First-principles data

Ru<sub>3</sub>ZrN<sub>4</sub> [C2/m, No. 12] / r²SCAN / mean distance from the Ru site to its 6 nearest neighbours 2.145 Å
antifluorite Na<sub>2</sub>Se [Fm-3m, No. 225], +1% [001] uniaxial strain / HSE06@PBE / calculated band gap 2.83 eV
Na<sub>2</sub>PtI<sub>6</sub> [Fm-3m, No. 225] / r²SCAN / energy of formation -0.82 eV per atom
Zr<sub>2</sub>PtAg [P4/mmm, No. 123], same cell size and shape as Zr<sub>2</sub>PtCu / GGA-PBEsol / mean distance to the nearest neighbour 2.818 Å / mean distance from the Ag site to its 8 nearest neighbours 2.862 Å